First-principles data

pristine C54-TiSi2(001), tetraisopropoxohafnium adsorbed, surface cell area 1.57 nm² by r2SCAN+rVV10 (remark: includes a rearrangement of the surface; the slab has a lower form) -> adsorption-induced dipole moment per cell, positive if its positive end points away from the surface 0.44 e Å, change in work function upon adsorption -0.53 eV, ZPE correction to E_ads 0.03 eV, ΔS_ads (harmonic, 250 °C, 1 bar) -295 J/(mol K)
the reaction Mo(NH)F4* → Mo(HF)NF3* on Mo/N-terminated β-Mo2N(001) by harmonic transition-state theory on rev-vdW-DF2 (remark: this method missed its lab check on barriers) -> log10 k_f(200 °C) in s⁻¹ 1.7, log10 k_f(300 °C) in s⁻¹ 3.7, log10 k_f(400 °C) in s⁻¹ 5.1, log10 k_r (s⁻¹) for the reverse reaction at 300 °C 12.4
m-ZrO2, substitutional As impurity at the Zr site (As_Zr), charge -2, spin 1/2, about C1 symmetry, nucleus: O with 3 Zr at 2.05 to 2.16 Å, 2.91 Å from the atom with the most spin by hybrid DFT (HSE06) (remark: this charge is never the stable one) -> isotropic ¹⁷O HFCC -11.5 MHz, anisotropic ¹⁷O hyperfine coupling constant b (A∥ = a + 2b) -1.15 MHz, oxygen-17 quadrupole coupling constant (QCC) -0.85 MHz, η_EFG 0.81, N↑ − N↓ in the atom's Voronoi cell 0.014 electrons, s-orbital spin population in the atom's PAW sphere 0.001 electrons
Hf2Si [I4/mcm], vacant Si site (Va_Si) by RPBE + dilute-defect thermodynamics with r2SCAN vibrations (remark: the same calculation in r2SCAN missed its lab check on diffusion in compounds) -> base-10 logarithm of the equilibrium number of defects per lattice site at 400 °C in the stoichiometric compound -17.4, base-10 logarithm of the equilibrium number of defects per lattice site at 400 °C in off-stoichiometric material with 0.2 at.% excess hafnium -3.0, base-10 logarithm of the equilibrium number of defects per lattice site at 400 °C in off-stoichiometric material with 0.2 at.% excess silicon -27.3
bare ruthenium(0001), (1,3-cyclohexadiene)(p-cymene)ruthenium adsorbed on a full inhibitor layer of (dimethylamino)trimethylsilane (bound by SiMe3(NMe2) → SiC5H14N* + ½ H2; 1.9 per nm²), surface cell area 1.57 nm², p = 10 Pa by transition-state theory on rev-vdW-DF2//r2SCAN+rVV10 (remark: not checked against measurements; with estimated vibrations) -> log10(θ) at adsorption-desorption equilibrium for the intact molecule, 250 °C, reactions ignored -11.0
N-for-O substitution in amorphous Ga-Zn oxide with 5 Ga to every 1 Zn, defect charge state 0, N forming 1.91, 1.94 and 2.00 Å bonds with Ga by DFT (r2SCAN) (remark: a learned potential made the glass) -> atoms-in-molecules (AIM) charge on that nitrogen atom -1.16 e
gas-phase oxidative addition CoCp(CO) + SiH2Cl2 → Co(SiH2Cl)CpCl(CO) by ωB97X-D3(BJ) -> q_Hirshfeld(Co) in the product 0.01 e
amorphous InGaZnO4 of low density (5.53 g/cm³), O atom (neighbours Ga at 1.87 Å (which has 4 O), In at 2.15 Å (5 O), In at 2.19 Å (5 O); 2.86 Å from the defect) at an O vacancy (charge 0; the missing O was bonded to 3 In; nearest metals In at 1.8 Å, In at 2.3 Å, In at 2.3 Å, Ga at 3.6 Å and Zn at 3.6 Å) by r2SCAN with half a core hole (remark: such values missed their lab check; a learned potential made the glass) -> chemical shift of the O K absorption edge onset vs. the same atom with the defect absent -0.70 eV, O K-edge absorption centroid shift relative to the same atom without the defect -0.08 eV
Ta-doped 2H-WS2 (P63/mmc) with 3.12% of W sites substituted (5.7×10²⁰ cm⁻³), layered bulk, periodic dopants (q = 0), undoped r2SCAN+rVV10 cell, w/o SOC by r2SCAN on r2SCAN+rVV10 geometries (remark: not checked against measurements) -> energy of the conduction valley at 0.25 of the way from K to H relative to the band edge (undoped host) 0.168 eV, change on doping in the energy of the conduction valley at 0.25 of the way from K to H relative to the band edge 0.011 eV
•Si≡C3 defect near the Al2O3/4H-SiC(0001) interface, 0.9 Å deep in 4H-SiC, interface 1, Si-face (0001) 4H-SiC/Al2O3 by HISS (remark: one site in one model; shallow levels aren't counted) -> lowest-formation-energy charge state with the Fermi level at the valence band edge of 4H-SiC 1 e, equilibrium defect charge with E_F aligned to the bottom of the conduction band of 4H-SiC -1 e
hexagonal La2O3, substitutional Al impurity at the La site (Al_La), charge +1, spin 1/2, about Cs symmetry, nucleus: O with 5 La at 2.67 to 2.80 Å and 4 O at 2.96 to 3.01 Å, with the most spin by r2SCAN on HSE06 geometries (remark: in a test radical the isotropic part was over 25% off the all-electron value) -> isotropic ¹⁷O HFCC -88.2 MHz, anisotropic ¹⁷O hyperfine coupling constant b (A∥ = a + 2b) -114 MHz
O2_ads → 2 O_ads on Rh(111) (preadsorbed acac, 1.3 nm⁻²), 1.57 nm² cell, acac: acetylacetonate by RPBE//rev-vdW-DF2 (remark: not checked against measurements) -> reaction energy at infinite separation of the adsorbed species -2.50 eV